Computed values

## monoclinic intermetallic ZrNb3Mn8 (Cm)
r²SCAN results
maximum integrated spin magnetization within an atomic sphere: 3.16 Bohr magnetons

## cubic intermetallic SrPt4Bi (F-43m)
r²SCAN results
imaginary part of the dielectric constant due to interband transitions at 3 eV: 14
imaginary part of the dielectric constant due to interband transitions at 5 eV: 8.2

## CsSrNdBr6 (P-31c)
HSE results
remark: 4f levels left out
computed direct band gap: 5.70 eV

## trigonal zirconium manganese antimonide ZrMnSb2 (P-3m1)
r²SCAN results
computed band gap with SOC: 0.00 eV